Task: estimate the r2SCAN result for the (110) surface of CaYIr in F-43m (21.4 Å film).
Answer: work function Φ 3.00 eV

Task: estimate the HSE06 result for Hf5C4N(100) surface in C2/m, monoclinic (18.7 Å thick layer).
Answer: work function Φ 4.09 eV

Q: What does HSE06 give for Sn4AuSb(001) surface in C2/c, monoclinic (8.8 Å thick layer)?
A: The density of states N(E) averaged over approximately EF ± 0.2 eV is 0.414 states/eV per atom.

Q: What does r2SCAN give for a Ni-on-Al substitution (6-fold site) in Al7Ag2Y3 in C2/m, monoclinic (1/21 substitution)?
A: The lattice parameter a is 9.571 Å, the unit cell dimension b is 5.526 Å, the lattice constant c is 9.259 Å, the doped-site bond distance d_avg, averaged over the 6 nearest neighbours is 2.580 Å and the ΔV/V (per-atom volumes) is -0.998 %.

Task: estimate the PBEsol result for PdNiCu in I4mm.
Answer: density of states N(E) averaged over approximately EF ± 0.4 eV 1.311 states/eV per atom, spin polarization near the Fermi level -40.01 % and largest local magnetic moment (spin contribution) 0.529 μ_B

Task: estimate the r2SCAN result for a Cd-on-Mg substitution in Pt9Mg2Sb in P4/mmm, tetragonal (1/8 substitution).
Answer: density of states N(E) averaged over approximately EF ± 0.4 eV 0.595 states/eV per atom

Task: estimate the PBEsol result for Ca2Sr5(001) surface in C2/c, monoclinic (15.9 Å thick layer).
Answer: ⟨dNN⟩ 3.989 Å, separation of the film's two opposite outermost atomic planes 15.13 Å and minimum nearest-neighbour distance 3.918 Å

Task: estimate the HSE06 result for SnIn2Br2I2 in C2/m, monoclinic.
Answer: minimum nearest-neighbour distance 3.009 Å

Task: estimate the r2SCAN+SOC result for a Re-on-Zr substitution in Zr3O in P6_322, hexagonal (1/18 substitution).
Answer: density of states N(E) averaged over approximately EF ± 0.4 eV 0.613 states/eV per atom

Q: What does HSE12 give for In5N4P(11-20) surface in R3m, rhombohedral (7.2 Å thick layer)?
A: The computed smallest valence-to-conduction band gap at the same k-point is 1.170 eV.

Q: What does PBEsol give for the (101) surface of Mn2Co4Ga2C in I4/mmm (4.2 Å film)?
A: The ⟨dNN⟩ is 2.023 Å, the separation of the film's two opposite outermost atomic planes is 2.696 Å and the minimum nearest-neighbour distance is 1.873 Å.

Task: estimate the HSE06 result for In2Pd4Ca in I4/mcm, tetragonal (remark: doubtful: it includes the strain energy of another functional's geometry).
Answer: formation energy from the elements -0.77 eV/atom

Q: What does LDA give for CdZnZr4Mg4 in Cmmm, orthorhombic (remark: doubtful: it includes the strain energy of another functional's geometry)?
A: The formation energy referenced to the I4/mmm phases of Mg2Zr2Zn and Mg2Zr2Cd is 13.89 meV per atom.

Task: estimate the PBEsol result for a Pd-on-Ta substitution in γ′-Co3Ta (1/8 substitution).
Answer: density of states N(E) averaged over approximately EF ± 0.4 eV 1.181 states/eV per atom, spin polarization near the Fermi level -29.89 %, total spin magnetic moment of the cell 16.14 μ_B and largest local magnetic moment (spin contribution) 0.914 μ_B

Q: What does BLYP give for a neutral Cu vacancy in Ba2CuF6 in Cmce (36-atom cell)?
A: The total spin magnetic moment of the cell is 3 μ_B and the largest local magnetic moment (spin contribution) is 0.889 μ_B.

Q: What does r2SCAN give for NbCa2N3 in C2/c, monoclinic?
A: The volume is 15.4 Å³ per atom.

Task: estimate the r2SCAN result for Cu3Ag in P4/nmm, tetragonal.
Answer: volume 13.0 Å³ per atom

Q: What does PBEsol give for W substituting for Sc in ScCu2Al in Fm-3m (1 in 8)?
A: The density of states N(E) averaged over approximately EF ± 0.4 eV is 0.329 states/eV per atom.

Q: What does r2SCAN give for the (100) surface of Sc5Bi in Cmmm (8.9 Å film)?
A: The ⟨dNN⟩ is 3.114 Å, the separation of the film's two opposite outermost atomic planes is 6.776 Å and the minimum nearest-neighbour distance is 3.047 Å.

Q: What does r2SCAN+rVV10 give for Ge substituting for In (next to 2 P and 2 Te) in AgIn3P2Te2 in P-4m2 (1 in 12)?
A: The substitution energy is 1.49 eV.

Task: estimate the r2SCAN result for Pd2Nb(010) surface in Immm, orthorhombic (5.9 Å thick layer).
Answer: surface energy γ 2.53 J m⁻²

Task: estimate the SevenNet-0 (machine-learned potential) result for Zn6Au8Pd in R-3, rhombohedral.
Answer: lowest q = 0 optical phonon frequency ν_opt (minus sign if imaginary) 17.80 cm⁻¹

Q: What does PET-MAD-S 1.6 (machine-learned potential) give for Ag2HgSiS3Te in Cm?
A: The isotropic shear modulus μ (Hill approximation) is 15.68 GPa, the VRH-averaged elastic modulus E is 42.32 GPa, the Poisson's ratio (Voigt–Reuss–Hill average) is 0.349, the longitudinal sound velocity vl (polycrystalline) is 3.439 km s⁻¹, the polycrystalline shear wave velocity is 1.655 km s⁻¹ and the Debye temperature (elastic) is 191.4 K.

Q: What does optB88-vdW give for a neutral La vacancy defect in Sn3CuRh4La2 in P-4m2, tetragonal (30 atoms per supercell, pure elements as reference) (remark: doubtful: it includes the strain energy of another functional's geometry)?
A: The E_f is 3.49 eV.

Task: estimate the RS-DDH result for neutral In on the Al site in AlIn3Sb4 in P3m1, trigonal (32-atom supercell).
Answer: computed widest DOS gap near the Fermi level EF 0.438 eV and computed E_LUMO − E_HOMO 0.438 eV

Q: What does HLE16 give for a Fe-on-Si substitution in cubic calcium metasilicate perovskite in Pm-3m, cubic (1/8 substitution)?
A: The total spin magnetic moment of the cell is 5.999 μ_B and the largest local magnetic moment (spin contribution) is 3.993 μ_B.

Q: What does r2SCAN give for a La-on-Sr substitution in SrBa2Ge6 in Immm, orthorhombic (1/4 substitution)?
A: The lattice parameter a is 4.751 Å, the unit cell dimension b is 7.074 Å, the lattice constant c is 16.27 Å, the doped-site bond distance d_avg, averaged over the 12 nearest neighbours is 3.352 Å and the ΔV/V (per-atom volumes) is -0.651 %.

Q: What does PBEsol give for an In-on-Mg substitution in spinel VMg2O4 (1/8 substitution)?
A: The substitution energy is 3.86 eV.

Q: What does vdW-DF give for the (101) surface of Ru2Ir3Zn in P4/mmm (13.1 Å film)?
A: The work function Φ is 4.25 eV.

Q: What does r2SCAN+D3(BJ) give for nevskite (bismuth monoselenide)?
A: The lattice parameter a is 4.210 Å and the lattice constant c is 23.42 Å.
When it is measured, a = 5.99 Å (298 K).

Task: estimate the N12 result for Ge substituting for Ni in Zr3NiO in Cmcm (1 in 6).
Answer: substitution energy -0.73 eV

Task: estimate the r2SCAN+rVV10 result for a Bi-on-Te substitution (4-fold site) in NiCa2Te4O10Cl2 in P-1, triclinic (1/8 substitution).
Answer: computed E_LUMO − E_HOMO 0.662 eV